* Nb$_{3}$KO$_{8}$ in #14: r²SCAN lattice thermal conductivity κ$_{a}$ at 300 K from r2SCAN BTE calculations 1.98 W/(m·K), lattice contribution to the thermal conductivity along b at 300 K (Boltzmann transport, r2SCAN meta-GGA) 3.17 W/(m·K), c-axis lattice thermal conductivity at 300 K from the Boltzmann transport equation with r2SCAN 1.57 W/(m·K), phonon mean free path at which the normalized cumulative κ$_{L}$ reaches 0.5 (BTE with r2SCAN, T = 300 K) 11.5 nm, average lattice thermal conductivity κ$_{L}$ at 300 K without isotope scattering (Boltzmann transport equation, r2SCAN) 2.20 W/(m·K), r2SCAN BTE 4ph share of heat-carrying phonon scattering at T = 300 K 8.3 %
* B20 RuGe: r2SCAN+rVV10 lattice thermal conductivity κ$_{a}$ at 300 K from r2SCAN BTE calculations 9.19 W/(m·K), lattice contribution to the thermal conductivity along b at 300 K (Boltzmann transport, r2SCAN meta-GGA) 9.19 W/(m·K), c-axis lattice thermal conductivity at 300 K from the Boltzmann transport equation with r2SCAN 9.19 W/(m·K), phonon mean free path at which the normalized cumulative κ$_{L}$ reaches 0.5 (BTE with r2SCAN, T = 300 K) 33.2 nm, average lattice thermal conductivity κ$_{L}$ at 300 K without isotope scattering (Boltzmann transport equation, r2SCAN) 9.60 W/(m·K), r2SCAN BTE 4ph share of heat-carrying phonon scattering at T = 300 K 4.4 %
* wurtz-stannite SnCdLi$_{2}$S$_{4}$: r2SCAN+rVV10 lattice thermal conductivity κ$_{a}$ at 300 K from r2SCAN BTE calculations 7.48 W/(m·K), lattice contribution to the thermal conductivity along b at 300 K (Boltzmann transport, r2SCAN meta-GGA) 3.12 W/(m·K), c-axis lattice thermal conductivity at 300 K from the Boltzmann transport equation with r2SCAN 5.44 W/(m·K), phonon mean free path at which the normalized cumulative κ$_{L}$ reaches 0.5 (BTE with r2SCAN, T = 300 K) 81.4 nm, average lattice thermal conductivity κ$_{L}$ at 300 K without isotope scattering (Boltzmann transport equation, r2SCAN) 5.49 W/(m·K), 4-phonon to total scattering rate ratio τ$_{4ph}$⁻¹/τ$_{tot}$⁻¹ for heat-carrying modes at 300 K (r2SCAN with dispersion correction) 12.7 %
* Ga$_{5}$As$_{3}$S$_{3}$ in #25: r2SCAN+rVV10 lattice thermal conductivity κ$_{a}$ at 300 K from r2SCAN BTE calculations 19.82 W/(m·K), lattice contribution to the thermal conductivity along b at 300 K (Boltzmann transport, r2SCAN meta-GGA) 7.39 W/(m·K), c-axis lattice thermal conductivity at 300 K from the Boltzmann transport equation with r2SCAN 11.99 W/(m·K), phonon mean free path at which the normalized cumulative κ$_{L}$ reaches 0.5 (BTE with r2SCAN, T = 300 K) 129.2 nm, average lattice thermal conductivity κ$_{L}$ at 300 K without isotope scattering (Boltzmann transport equation, r2SCAN) 13.27 W/(m·K), r2SCAN BTE 4ph share of heat-carrying phonon scattering at T = 300 K 10.4 %